Simulation summary

According to hybrid DFT (HSE06), CrO$_{8}$P$_{2}$Ti (space group P1) has a computed band gap of 1.63 eV.